Computed values

crystal & space group & system & theory & remark & result \\
\hline
Cs2KMnO4 & Pmn2_1, #31 & - & r2SCAN+U & - & energy to give off O2 5.60 eV per molecule; mass that the first step gives off as O2 3.4 % \\
Li7Co3O10 & C2/m, #12 & species: O2, start: crystal & r2SCAN+U & the crystal is unstable & energy to give off O2 -0.52 eV per molecule \\
Ra2AgO3 & P-1, #2 & - & r²SCAN & the crystal is unstable & energy to give off O2 1.13 eV per molecule \\
SrLaNiO4 & Cmcm, #63 & - & r²SCAN & - & energy to give off O2 3.37 eV per molecule; mass that the first step gives off as O2 1.6 % \\
Ba2ScRuO6 & Fm-3m & - & r²SCAN & - & energy to give off O2 5.32 eV per molecule; mass that the first step gives off as O2 7.7 % \\
Li5IO6 & C2/m, #12 & - & r²SCAN & - & energy to give off O2 2.77 eV per molecule; mass that the first step gives off as O2 24.8 % \\
K2Li2PbO4 & P-1, #2 & - & r²SCAN & the crystal is unstable & energy to give off O2 1.68 eV per molecule \\
NaLuAg6O8 & Pm-3, #200 & - & r²SCAN & the crystal is unstable & energy to give off O2 -0.81 eV per molecule \\
LiBa2PuO6 & Fm-3m, #225 & - & r²SCAN & - & energy to give off O2 3.92 eV per molecule; mass that the first step gives off as O2 1.3 % \\
K3TlO3 & C2/m, #12 & - & r²SCAN & the crystal is unstable & energy to give off O2 2.69 eV per molecule \\
NaNi2O4 & R-3m & species: O2 & r²SCAN & - & energy to give off O2 1.44 eV per molecule; mass that the first step gives off as O2 2.7 % \\
KCuO2 & Cmcm, #63 & - & r²SCAN & - & energy to give off O2 2.72 eV per molecule; mass that the first step gives off as O2 4.8 % \\
Fe3O4 & I4_1/amd, #141 & species: O2, start: crystal & r2SCAN+U & the crystal is unstable & energy to give off O2 5.72 eV per molecule \\
Rb2Ba2(O2)3 & I2_13, #199 & - & r²SCAN & the crystal is unstable & energy to give off O2 0.80 eV per molecule \\
RbCrO3F & Cc, #9 & - & r²SCAN & - & energy to give off O2 0.20 eV per molecule; mass that the first step gives off as O2 2.3 % \\
KAuO2 & Pmmm, #47 & - & r²SCAN & - & energy to give off O2 1.53 eV per molecule; mass that the first step gives off as O2 6.0 % \\